Simulation summary

- non-crystalline HfO2 with 6.7 surface OH groups per square nanometer, reaction O-H* + HfCpCl3 → O-Hf(C5H5)Cl2* + HCl (HfCpCl3 = trichloro(cyclopentadienyl)hafnium) at a full inhibitor layer of acetylacetone (enol) (bound by Hacac + OH* → C5H7O2* + H2O; 3.3 per nm²), less one molecule per cell,, 1.19 nm² cell: ωB97M-V//r2SCAN+rVV10 (remark: not checked against measurements; from a constrained structure, not a true saddle; one patch of a glass that a learned potential made; the inhibitors move aside, over an unknown barrier; the true top may be higher) ΔETS (vs. separated reactants) 0.12 eV, activation barrier from the adsorbed state 0.71 eV, shift of the transition-state energy by the inhibitor, inhibited less uninhibited surface, each at its best site 1.29 eV